Calculated properties

[DFT (r2SCAN)] CuSc6Se5 (C2/m, no. 12): average atomic basin volume of copper from Bader analysis = 27.6 Å3, average atomic basin volume of scandium from Bader analysis = 11.6 Å3, average atomic basin volume of selenium from Bader analysis = 29.3 Å3
[DFT (r2SCAN)] trigonal Rb2GeF6: me* in the ab plane = 0.61 m_0, electron effective mass along c = 0.65 m_0
[DFT (r2SCAN)] SrIrAl4 (Cmcm): imaginary dielectric function ε2 (interband only) at 3 eV = 11, imaginary dielectric function ε2 (interband only) at 5 eV = 5.0
[r2SCAN+U] CrTaO5 (Pnma, no. 62): average atomic basin volume of chromium from Bader analysis = 7.9 Å3, average atomic basin volume of tantalum from Bader analysis = 9.2 Å3, average atomic basin volume of oxygen from Bader analysis = 17.0 Å3
[DFT (r2SCAN)] Ca5Si3F (I4/mcm, no. 140): Ca 3d contribution to N(EF) in states per eV per Ca atom = 0.23, Si 3p contribution to N(EF) in states per eV per Si atom = 0.61, F 2p contribution to N(EF) in states per eV per F atom = 0.006
[DFT (r2SCAN)] SrAgScSe3 (Pnma, no. 62): NN Ag–Se separation = 2.60 angstrom, NN Sc–Se separation = 2.70 angstrom, NN Sr–Se separation = 3.10 angstrom
[DFT (r2SCAN)] ZnHfN2 (P3m1, no. 156): hole eff. mass (ab plane) = 0.44 m_0, c-axis hole effective mass = 1.6 m_0
[r2SCAN+rVV10] La4Bi2SbN2 (C2/m, no. 12): incompressibility = 50 GPa
[DFT (r2SCAN)] Y5Sc5Si6 (Amm2, no. 38): incompressibility = 83 GPa
[r2SCAN+rVV10 shifted to the HSE06 gap] RbSmGeSe4 (P212121, no. 19): refractive index at 589 nm for light polarized along a = 2.61, refractive index along the b axis at 589 nm = 2.59, refractive index nc at 589 nm = 2.44
[DFT (r2SCAN)] Ag5Ga2Al4 (C2/m): average atomic basin volume of silver from Bader analysis = 20.5 Å3, average atomic basin volume of gallium from Bader analysis = 21.8 Å3, average atomic basin volume of aluminum from Bader analysis = 13.2 Å3
[r2SCAN+rVV10] Ba4MnAs4 (P42/nmc, no. 137): μ_Mn = 3.47 μB, μ_As = -0.12 μB
[DFT (r2SCAN)] BaAu4Al4 (P42/nmc, no. 137): real permittivity ε′ at 633 nm = -8.6, imaginary permittivity ε″ at 633 nm = 17
[r2SCAN+rVV10] C12H16Cl5N2Sb (P-1, no. 2): volume = 11.9 Å³ per atom
[DFT (r2SCAN)] Sr2Zn2Ga (C2/m): elastic tensor component C44 = 25.2 GPa, elastic tensor component C55 = 14.8 GPa, elastic tensor component C66 = 22.6 GPa, elastic tensor component C15 = -1.0 GPa, elastic tensor component C25 = 3.1 GPa, elastic tensor component C35 = 5.9 GPa
[DFT (r2SCAN)] YbCd2 (P63/mmc): volume = 24.1 Å³ per atom
[DFT (r2SCAN)] Cu2AuAl2 (C2/m, no. 12): real permittivity ε′ at 633 nm = -11, imaginary permittivity ε″ at 633 nm = 20
[DFT (r2SCAN)] Bi2CdIrO8 (Cmmm, no. 65): N(EF) with SOC = 0.10 per eV per atom
[DFT (r2SCAN)] Ti2WSn (P4/mmm, no. 123) (remark: metallic, and in good metals electrons carry most of the heat): K/G = 2.37, longitudinal sound velocity = 5.06 km/s, S-wave velocity VS = 2.63 km/s, average speed of sound = 2.94 km/s, Debye temperature (ΘD) = 339 K, minimum phonon thermal conductivity = 0.86 W m⁻¹ K⁻¹
[DFT (r2SCAN)] V3Co5 (Cmmm, no. 65): reflectivity at 450 nm = 56 %, reflectivity at 550 nm = 55 %, reflectivity at 633 nm = 56 %, reflectivity at 650 nm = 56 %
[r2SCAN+U shifted to the HSE06 gap] CoGeIrO6 (P-31c, no. 163): index of refraction at 589 nm for light polarized perpendicular to the c-axis = 3.53, refractive index nc at 589 nm = 3.59
[DFT (r2SCAN)] BaPd3Sn2 (P6/mmm, no. 191): 5p-projected electron count per Ba site in the occupied bands = 6.0, normalized first moment of the occupied Ba 5p projected density of states about EF = -14.21 eV, 4d-projected electron count per Pd site in the occupied bands = 9.4, normalized first moment of the occupied Pd 4d projected density of states about EF = -3.29 eV, 5s-projected electron count per Sn site in the occupied bands = 1.5, normalized first moment of the occupied Sn 5s projected density of states about EF = -8.07 eV
[DFT (r2SCAN)] HfTiFe2Co2Al2 (P-4m2): K/G = 1.42, longitudinal sound velocity = 6.79 km/s, S-wave velocity VS = 4.10 km/s, average speed of sound = 4.53 km/s, Debye temperature (ΘD) = 579 K, minimum phonon thermal conductivity = 1.5 W m⁻¹ K⁻¹
[DFT (r2SCAN)] HfNiCuIn (F-43m, no. 216): volume = 15.5 Å³ per atom
[DFT (r2SCAN)] Sr2CuZn3Sn4 (P-4m2): average partial charge on strontium by Bader partitioning = 1.40 e, average partial charge on copper by Bader partitioning = -0.28 e, average partial charge on zinc by Bader partitioning = -0.16 e, average partial charge on tin by Bader partitioning = -0.51 e
[r2SCAN+rVV10] TeO2 (Pnma): effective mass of electrons along the crystallographic b axis = 0.28 m_0, a-axis electron effective mass = 0.38 m_0, electron effective mass along c = 1.1 m_0
[DFT (r2SCAN)] ScMgNiIr (F-43m): density of states at the Fermi level = 0.30 per eV per atom
[DFT (r2SCAN)] MnAl2Si (P63/mmc): Mn 3d contribution to N(EF) in states per eV per Mn atom = 0.73, Al 3p contribution to N(EF) in states per eV per Al atom = 0.11, Si 3p contribution to N(EF) in states per eV per Si atom = 0.14
[DFT (r2SCAN)] Hf2ZnAs (P21/m, no. 11): mean interband ε″ (800–2500 nm) = 21
[r2SCAN+rVV10] PbGaIBr4 (C2/m, no. 12): 6s-projected electron count per Pb site in the occupied bands = 2.0, mean energy of the filled lead 6s states measured from the valence band edge = -6.64 eV, 6p-projected electron count per Pb site in the occupied bands = 1.5, 4s-projected electron count per Ga site in the occupied bands = 0.9, mean energy of the filled gallium 4s states measured from the valence band edge = -7.32 eV, 4p-projected electron count per Ga site in the occupied bands = 1.6
[r2SCAN shifted to the HSE06 gap] Ca2CeS4 (Pbam, no. 55): refractive index at 589 nm for light polarized along a = 2.59, refractive index along the b axis at 589 nm = 2.70, refractive index nc at 589 nm = 2.65
[r2SCAN+rVV10] YNpCl6 (C2, no. 5): absolute local spin moment on Np including SOC = 3.55 μB, spin contribution to the total magnetic moment with SOC = 3.88 μB per formula unit